Calculated properties

Si (Fd-3m), Si-site Zn impurity at the 90-degree Shockley partial dislocation, Burgers vector 1/6⟨112⟩, line along ⟨110⟩, glide plane (111), core structure: glide set, with the double-period reconstruction, one defect per 15.4 Å of line
functional: DFT-r2SCAN
remark: this method missed its lab check
binding energy to the dislocation (positive if they attract, Fermi level at mid-gap, charge 0 at the core and -1 in the bulk): 0.80 eV
binding energy to the dislocation (positive if they attract, charge 0): 1.02 eV
binding energy to the dislocation (positive if they attract, charge -1): 0.76 eV
binding energy to the dislocation (positive if they attract, charge -2): 0.60 eV

SiC (P63mc), Cu on Si's site at the Si core of the Frank partial of vacancy type, 4H polytype, Burgers vector 1/4[0001], line along ⟨11-20⟩, fault plane (0001), lowest core structure found, one defect per 12.3 Å of line
functional: HSE06 on r²SCAN geometries
remark: the same calculation in r2SCAN missed its lab check in Si; the clean core has a lower form, which was corrected for
binding energy to the dislocation (positive if they attract, charge -1): 3.20 eV
binding energy to the dislocation (positive if they attract, charge 0): 3.44 eV

AlN (P63mc), Ga on Al's site at the perfect basal screw dislocation, Burgers vector 1/3⟨11-20⟩, line along ⟨11-20⟩, core structure: shuffle set, in the middle of a six-membered ring, one defect per 12.4 Å of line
functional: HSE06 on r²SCAN geometries
remark: the same calculation in r2SCAN missed its lab check in Si
binding energy to the dislocation (positive if they attract, charge 0): 0.22 eV

GaAs (F-43m), Si substituting for Ga at an undissociated screw dislocation, Burgers vector 1/2⟨110⟩, line along ⟨110⟩, core structure: glide set, reconstructed with a double period, one defect per 16.0 Å of line
functional: dielectric-dependent r²SCAN hybrid on r²SCAN geometries
remark: the same calculation in r2SCAN missed its lab check in Si
binding energy to the dislocation (positive if they attract, Fermi level at mid-gap, charge 0 at the core and +1 in the bulk): 0.32 eV

Ge (Fd-3m), Ge-site Pt impurity at the 90-degree Shockley partial dislocation, Burgers vector 1/6⟨112⟩, line along ⟨110⟩, glide plane (111), core structure: glide set, with the single-period reconstruction, one defect per 16.1 Å of line
functional: DFT-r2SCAN
remark: this method missed its lab check in Si; the clean core has a lower form, which was corrected for
binding energy to the dislocation (positive if they attract, Fermi level 0.02 eV above the valence band): 1.18 eV
binding energy to the dislocation (positive if they attract, Fermi level 0.25 eV above the valence band): 1.21 eV

GaP (F-43m), arsenic on the gallium sublattice at the P-core 30° Shockley partial dislocation, Burgers vector 1/6⟨112⟩, line along ⟨110⟩, glide plane (111), core structure: glide set, with its core atoms paired along the line, one defect per 15.4 Å of line
functional: HSE06 on r²SCAN geometries
remark: the same calculation in r2SCAN missed its lab check in Si
binding energy to the dislocation (positive if they attract, Fermi level at mid-gap, charge 0 at the core and +1 in the bulk): 1.23 eV
binding energy to the dislocation (positive if they attract, charge 0): 1.30 eV